DFT results

Task: estimate the r2SCAN meta-GGA result for the (110) AlRhFeTi surface (F-43m) (AlRhFeTi termination above AlRhFeTi).
Answer: outer atoms move out from slab middle (Ti) -0.01 Å, outer atoms move out from slab middle (Fe) -0.14 Å, outer atoms move out from slab middle (Rh) -0.08 Å and outer atoms move out from slab middle (Al) 0.09 Å

Q: What does r2SCAN meta-GGA give for the (01-12) eta-Ti₃N₂ surface (Ti termination above N, Ti and N)?
A: The outer atoms move out from slab middle (Ti) is -0.19 Å.